DFT results

Cd6S2SeTe3 in P3m1; PET-OMat-S (machine-learned potential); min. optical phonon freq. at Γ (imag. as negative) 17.82 cm-1; mean phonon thermal conductivity κph at a temperature of 300 K 2.845 W/m-K; 300 K lattice thermal conductivity (LTC) transverse to the c axis 2.810 W/m-K; κL,c(300 K) 2.916 W/m-K; orientation-averaged phonon thermal conductivity at 300 K for isotopically pure material 2.880 W/m-K
HfS2Se4Zr2 in P3m1; rVV10; V/N 24.9 Å^3/atom